{"formula": "P42/nmc tetragonal modification of Hf0.5Zr0.5O2", "case": "on a (011) polar-phase template at -3% epitaxial strain, in its own energetically favored orientation, one Hf16Zr16O64 quasirandom configuration", "xc": "HSE06 on r2SCAN+rVV10 geometries", "remark": "not checked against measurements; the tetragonal cell is distorted, and is tetragonal only on average", "shift of the highest occupied level from its position in the polar Pca2_1 film, using anion alignment [eV]": -0.23, "CBO with respect to the polar Pca21 film, aligned at the anions [eV]": 0.01}